HISS gives ZrCo5 [F-43m] a theoretical band gap of 0.00 eV. GGA-PBEsol gives Ba3V2O7 [I4/mmm] (spins alternating (100) planes) (remark: doubtful: the differences between the cells may be largely numerical noise or rounding) an energy relative to the ferromagnetically initialized configuration of 0.12 meV per V atom.